DFT results

HSE06 (relaxed in HSE06) predicts that an interstitial O2 molecule in amorphous In-Zn oxide (In:Zn = 1:2) (remark: a learned potential made the glass; not checked against measurements, and a related check on crystals missed) has a spread (standard deviation) of the effective U across sites neighbouring voids of 0.49 eV.